{"formula": "FeNi6Pd", "sg": "No. 123", "xc": "DFT-HSE06", "theoretical VBM–CBM gap [eV]": 0.00}